Computed values

Crystal; Symmetry; System; Theory; Remark; Result
Cd2Zn2SeTe3; #115; Bi(Te) center (next to 4 Cd), 1 of 12 replaced; SCAN+rVV10; doubtful; "net spin magnetic moment per cell 0.339 μB; largest single-site spin moment (m_max) 0.069 μB"
Cs10AgAuO4Te2; #139; -; HSE06; doubtful: it includes the strain energy of another functional's geometry; mixing enthalpy with respect to P4/mmm Cs5AgO2Te and P4/mmm Cs5AuO2Te 0.183 meV/atom
Ru3Ni2Al5; #10; -; PBEsol; -; "unit-cell edge length a 6.462 angstrom; b-axis lattice constant 3.019 angstrom; c 6.486 angstrom; lattice angle β of the conventional cell 90.45 deg"
SrCuCl4; #140; -; PBEsol; -; largest single-site spin moment (m_max) 0.467 μB
Hf3Ru4Al; R-3m; neutral Ru vacancy (8-fold site), 32-atom cell, from the pure elements; HSE06; doubtful: it includes the strain energy of another functional's geometry; E_form 2.70 eV
AgAu3Sn4Sb4; P-43m; -; HISS; -; calculated energy gap 0.00 eV
In2Ga4Te5Se; #8; -; LDA; doubtful: it includes the strain energy of another functional's geometry; enthalpy of formation -0.31 eV per atom
BaHg2; #74; (110)-oriented surface, film thickness 8.6 Å; MACE-MPA-0 (machine-learned potential); -; γ_surf 0.41 J m-2
HoTiGe; #129; (001)-oriented surface, film thickness 7.6 Å; PBEsol+SOC; -; calculated energy gap 0.00 eV
Ag2MnSnS4; #121; Pb(Ag) center, 1 of 8 replaced; r²SCAN+rVV10; -; "net spin magnetic moment per cell 19.09 μB; largest single-site spin moment (m_max) 4.255 μB"
Y2ScZr3N6; C2/m; (010) surface, 4.9 Å film; PBEsol; -; γ_surf 2.71 J m-2
Y3NiGa3Sn2; #157; Vac(Sn)^0 center, supercell size: 27 atoms, reference: pure elements; r2SCAN; -; E_form 1.48 eV
Ca2ZrO4; #55; (100)-oriented surface, film thickness 14.2 Å; r²SCAN+D3(BJ)-ATM; -; ionization potential (IP) 5.94 eV
RuCuZn2; #225; -; PET-OMat-S (machine-learned potential); -; volume per atom 13.4 Å³/atom
Cs2RuCl6; #225; -; PBEsol; -; largest single-site spin moment (m_max) 1.305 μB
ZnIn5Te8; #5; F(i)^0 center, supercell size: 28 atoms, reference: pure elements; r²SCAN+D3(BJ); doubtful: it includes the strain energy of another functional's geometry; E_form -4.17 eV
SrCaHgP2; #36; -; vdW-DF-C09; doubtful: it includes the strain energy of another functional's geometry; enthalpy of formation -1.02 eV per atom
CuC2N3; #63; Ge(C) center, 1 of 12 replaced; LDA; doubtful: it includes the strain energy of another functional's geometry; energy of substitution 1.53 eV
Sn2Ge3Si7; Pm; neutral Si vacancy (site 1 of 7), 24-atom cell, from the pure elements; mBEEF; doubtful: it includes the strain energy of another functional's geometry; E_form 2.59 eV
Sr4BiSbBr2; P21/m; -; HSE06; -; calculated energy gap 1.34 eV
Ta2Mo2S3Se5; #156; Vac(Ta)^0 center (next to 3 S and 3 Se), periodic cell with 36 atoms; HSE06; -; electronic DOS in a window of about ±0.4 eV centered on the Fermi energy 0.237 states/eV per atom
Ta3WSTe7; #8; -; r²SCAN+rVV10; -; calculated energy gap 0.00 eV
CoPdNi2; P4/mmm; -; PBEsol; -; "single-crystal elastic constant C12 104.7 GPa; single-crystal elastic constant C13 182.4 GPa; single-crystal elastic constant C33 294.1 GPa; single-crystal elastic constant C44 131.6 GPa; largest single-site spin moment (m_max) 1.810 μB; Poisson's ratio (Hill) 0.309"
Nb3TeI7; #156; isolated sheet, 3L; rVV10; -; cleavage energy 0.41 J m-2